Computed values

Compound, Symmetry, Method, Result
Ge1 Mn1 Na2 Se4, I-4, DFT-HSE06, computed direct band gap 2.32 eV
Ag1 Br1 F3 Rb2, Amm2, DFT-r2SCAN, E(VB) − E(VB−1) in the spin channel of the valence-band maximum 0.01 eV
MnCu2Au2, C2/m, DFT-r2SCAN, number of 3d electrons per manganese atom in filled states 5.5; occupied Mn 3d band center relative to the Fermi level -3.28 eV; number of 3d electrons per copper atom in filled states 9.8; occupied Cu 3d band center relative to the Fermi level -2.72 eV; number of 5d electrons per gold atom in filled states 9.7; occupied Au 5d band center relative to the Fermi level -5.09 eV
O6 Se2 Te1, R3, r2SCAN+rVV10, DOS effective mass md* of the conduction band 1.0 m0; 300 K effective density of conduction-band states NC 2.5e+19 cm^-3; energy distance from the lowest conduction band to the next 0.00 eV; valence-band hole effective mass 0.59 m0; density of states effective mass of holes 0.65 m0; effective valence band density of states (300 K) 1.3e+19 cm^-3